Simulation summary

GFN1-xTB (tight binding) predicts that Al3 As3 Ga1 N1 (space group #8) has a mixing energy relative to Ga$_{4}$NAs$_{3}$ and Al$_{4}$NAs$_{3}$ in the I$\bar{4}$2m structure of -30.61 meV per atom.